compound  symmetry  case  functional  remark  result
amorphous Ga2O3  -  O atom (neighbours Ga at 1.75 Å (which has 3 O), Ga at 1.81 Å (4 O); 2.66 Å from the defect) at an O vacancy (charge +2; the missing O was bonded to 3 Ga; nearest metals Ga at 2.4 Å, Ga at 2.5 Å, Ga at 2.7 Å, Ga at 3.1 Å and Ga at 3.7 Å)  HSE06 ΔSCF on r2SCAN geometries  not checked against measurements; a learned potential made the glass; includes a lasting rearrangement of the glass; without the cell's charged background, about 0.2 eV higher per unit of positive charge  O 1s XPS binding energy shift vs. the mean over O atoms in the defect-free film -0.63 eV
amorphous In-Ga-Zn oxide (In:Ga:Zn = 5:1:6)  -  O atom (neighbours In at 2.12 Å (which has 5 O), In at 2.15 Å (6 O), In at 2.21 Å (3 O); 3.06 Å from the defect) at an O vacancy with one H 2.1 Å away (charge -1; as H on metal; the missing O was bonded to 2 In and 2 Zn; the metals nearest to the vacant site are In at 1.4 Å, Zn at 2.2 Å, Zn at 2.6 Å, Zn at 2.7 Å and In at 2.7 Å)  HSE06 ΔSCF on r2SCAN geometries  not checked against measurements; a learned potential made the glass; the structure isn't a minimum in HSE06; it may ionize in a larger cell; metals trap two of the electrons, and in HSE06 such forms are almost never as stable as charge +1; without the cell's charged background, about 0.2 eV higher per unit of positive charge  O 1s XPS binding energy shift vs. the mean over O atoms in the defect-free film -0.71 eV
amorphous HfO2 on an amorphous SiO2 substrate  -  O atom (bonded to 3 Hf at 2.01 to 2.10 Å; 3.1 Å from the defect's centre; 2.7 Å into the amorphous HfO2 from the interface) at an O vacancy with added 2 H (charge -2; 1.1 Å into the amorphous HfO2 from the interface) in a stack  PBEsol ΔSCF on HSE06 geometries  atoms' shifts narrowly missed their lab check; one small model of the interface  O 1s CLS vs. mean BE inside defect-free a-HfO2 -0.57 eV; initial-state (IS) core-level shift ΔE_IS of O 1s, with the mean binding energy inside the defect-free amorphous HfO2 taken as zero -0.68 eV; total minus initial-state O 1s BE shift, both measured from the mean line inside the amorphous HfO2 with the defect absent 0.11 eV
amorphous HfO2 on an amorphous Al2O3 substrate  -  O atom (bonded to 1 H at 1.01 Å, 1 Al at 1.84 Å and 1 Hf at 2.09 Å; bonded to the added H; 0.4 Å into the amorphous HfO2 from the interface) at interstitial H (charge +1; 0.6 Å into the amorphous HfO2 from the interface) in a stack  PBEsol ΔSCF on HSE06 geometries  atoms' shifts narrowly missed their lab check; one small model of the interface; includes a wider rearrangement of the stack  O 1s CLS vs. mean BE inside defect-free a-HfO2 1.95 eV; initial-state (IS) core-level shift ΔE_IS of O 1s, with the mean binding energy inside the defect-free amorphous HfO2 taken as zero 1.03 eV; total minus initial-state O 1s BE shift, both measured from the mean line inside the amorphous HfO2 with the defect absent 0.92 eV
rutile GeO2  P42/mnm  As on Ge's site next to Si on Ge's site, charge -1, atom: O with 1 Si at 1.74 Å, 1 Ge at 1.88 Å and 1 As at 2.05 Å, 1.7 Å from the defect  r2SCAN ΔSCF  such values missed their lab check  ΔE_B(O 1s) relative to the perfect crystal -1.05 eV; initial-state term of ΔE_B(O 1s) (defective minus perfect crystal) -0.90 eV; screening contribution to the O 1s binding-energy shift with respect to the pristine crystal -0.15 eV
amorphous HfO2 on an amorphous InGa3Zn2O8 substrate  -  O atom (bonded to 2 Ga at 1.81 to 1.88 Å and 1 Zn at 1.93 Å; 3.2 Å from the defect's centre; 5.6 Å into the amorphous InGa3Zn2O8 from the other interface) at an O vacancy with added N (charge -1; 6.2 Å into the amorphous InGa3Zn2O8 from the interface) in a stack  r2SCAN ΔSCF on HSE06 geometries  atoms' shifts narrowly missed their lab check; one small model of the interface; includes a wider rearrangement of the stack  E_B(O 1s, with defect) − E_B(O 1s, same atom without defect) -0.35 eV
hydroxylated α-Al2O3(0001), with 15.3 bridging OH per nm²  -  O atom (in a molecule with no bond to the surface; bonded to C; one of 3 alike) of intact adsorbed tricarbonyl(1,3-cyclohexadiene)ruthenium, coverage 0.73 per nm²  HSE06 ΔSCF on r2SCAN+rVV10 geometries  not checked against measurements  core-level O 1s binding-energy shift (relative to O bonded to C in gaseous Ru(chd)(CO)3) -0.90 eV
a-InGaO (In:Ga = 1:1)  -  O atom (neighbours Ga at 1.83 Å (which has 3 O), Ga at 1.86 Å (4 O), In at 2.31 Å (6 O); 2.58 Å from the defect) at an O vacancy holding one H (charge -1; as H on metal; the missing O was bonded to 1 In and 2 Ga; nearest metals Ga at 1.7 Å, In at 2.0 Å, Ga at 3.0 Å, Ga at 3.5 Å and Ga at 3.5 Å)  LAK ΔSCF on r2SCAN geometries  not checked against measurements; a learned potential made the glass; it may ionize in a larger cell; metals trap two of the electrons, and in HSE06 such forms are almost never as stable as charge +1; includes a lasting rearrangement of the glass; without the cell's charged background, about 0.2 eV higher per unit of positive charge  O 1s XPS binding energy shift vs. the mean over O atoms in the defect-free film 0.62 eV